Computed values

| formula | symmetry | system | functional | result |
|---|---|---|---|---|
| Pt3GaSi5 | Imm2 | - | r²SCAN | shear elastic modulus 36 GPa; Young modulus 101 GPa |
| B17PN18 | P3m1 | - | HSE06+D3 | magnetic moment per atom 0.00 Bohr magnetons per atom |
| ZnHf2N3 | R3m | - | r²SCAN | heat of formation -1.39 eV atom⁻¹ |
| Nb2SiSb2 | P4/mbm | - | a learned potential, on a structure that the potential relaxed and DFT didn't | volume of the MLFF-optimized structure without DFT optimization 19.73 Å^3/atom; formation energy from a machine-learning potential on its own relaxed structure without DFT relaxation -0.047 eV atom⁻¹; energy relative to competing phases from a machine-learning potential, on a geometry optimized with the potential but not with DFT 450 meV per atom |
| Zn3WO6 (001) | I-42m | - | r2SCAN+rVV10 | semilocal ionization energy 9.88 eV; CBM depth below vacuum (semi-local functional) 7.59 eV |
| CaMgCl4 (10-1) | P2/m | - | r2SCAN+rVV10 | E_vac − E_VBM 7.94 eV |
| ZnAu2SnTe4 | I-42m | face: (0 0 1) | r2SCAN+rVV10 | Wulff-averaged surface energy 0.29 J m-2; surface area fraction of the dominant form on the equilibrium crystal shape 38 %; equilibrium morphology flatness 1.55; Wulff shape elongation 1; equilibrium crystal shape (ECS) sphericity Ψ 0.90; ΔE_f (5 nm particle) -0.077 eV atom⁻¹ |
| Cu2Ti5O11 | P-1 | - | r2SCANh | heat of formation -2.84 eV atom⁻¹ |